* CuI-V: vdW-DF-cx enthalpy of formation -0.10 eV per atom [measured: CuI (F-43m): formation enthalpy -0.351 eV/atom (298.15 K)]
* CaMo2B6 (#191): DFT-PBE enthalpy of formation -0.29 eV per atom
* wurtzite-stannite Cu2ZnGeS4 (#31): r2SCAN+rVV10 enthalpy of formation -0.56 eV per atom
* TiTcS2Br2 (#44): DFT-r2SCAN enthalpy of formation -1.15 eV per atom
* Rb2BeTiO4 (#20): DFT-r2SCAN enthalpy of formation -2.67 eV per atom
* SOF4 (C2/c): r2SCAN+rVV10 enthalpy of formation -1.60 eV per atom
* TiFeAs (#129): DFT-r2SCAN enthalpy of formation -0.68 eV per atom
* AgNiF4 (#2): DFT-PBE enthalpy of formation -1.40 eV per atom
* vacancy-ordered double perovskite Rb2ZrCl6: DFT-PBE enthalpy of formation -2.02 eV per atom
* CrCl2 (#141): r2SCAN+U enthalpy of formation -1.35 eV per atom [measured: CrCl2 (orthorhombic, Pnnm): formation enthalpy -94.5 kcal/mol, or -1.37 eV/atom (298 K)]
* Cu4Mn5F18 (#14): DFT-r2SCAN enthalpy of formation -2.43 eV per atom
* NbRe2B (#62): DFT-r2SCAN enthalpy of formation -0.43 eV per atom
* Ra2AcSbO6 (#164): r2SCANh enthalpy of formation -2.54 eV per atom
* ordered SrBr0.5Cl1.5 (#224): r2SCAN+rVV10 enthalpy of formation -2.78 eV per atom
* Cs2PaF7 (#186): DFT-r2SCAN enthalpy of formation -3.72 eV per atom
* TlInS2-II (R-3m): r2SCANh enthalpy of formation -0.71 eV per atom
* Na3PaF8 (#139): DFT-r2SCAN enthalpy of formation -3.61 eV per atom
* Cs2LaGaBr6 (R-3): DFT-r2SCAN enthalpy of formation -1.86 eV per atom
* MgOsO4 (#109): DFT-r2SCAN enthalpy of formation -1.71 eV per atom
* BiCrO3 (#161): DFT-r2SCAN enthalpy of formation -1.84 eV per atom
* PrMg5Pt4 (#38): DFT-r2SCAN enthalpy of formation -0.75 eV per atom
* MgMn3Fe8O16 (#115): r2SCAN+U enthalpy of formation -1.89 eV per atom
* Sc3Zr3BeP2 (#189): DFT-r2SCAN enthalpy of formation -0.74 eV per atom
* Y2H5Cl (#160): r2SCAN+D4 enthalpy of formation -0.99 eV per atom
* LiCaP (#62): r2SCANh enthalpy of formation -1.12 eV per atom
* LaPt3Be2 (P6/mmm): DFT-PBEsol enthalpy of formation -0.95 eV per atom
* BaFe2O4 (Pmna): r2SCAN+U enthalpy of formation -2.07 eV per atom
* K2FeF5 (Pnma): r2SCAN+U enthalpy of formation -2.92 eV per atom
* Ca2ScAlO5 (#46): DFT-r2SCAN enthalpy of formation -3.41 eV per atom
* BaCo3O6 (#176): DFT-r2SCAN enthalpy of formation -1.72 eV per atom
* Rb5NaSe3 (Amm2): r2SCAN+rVV10 enthalpy of formation -1.26 eV per atom
* Cr3OsO6(OH)2 (C2/m): DFT-r2SCAN enthalpy of formation -1.81 eV per atom